Computed values

Compound & Space group & System & Theory & Computed band gap [eV] & experiment \\
\hline
ordered Mg$_{0.5}$Cd$_{0.5}$Te & I-42d, No. 122 & (110) face, 9.1 Å thick film & PBE0@PBE & 3.42 & - \\
BaSrTi2O6 & Fm-3m & - & PBE & 1.81 & Ba0.5Sr0.5TiO3 (alloy, Pm-3m): optical gap = 3.2 eV (film, spin-coated at 8000 rpm on Si(100), annealed 850 C, reflectance Tauc plot) \\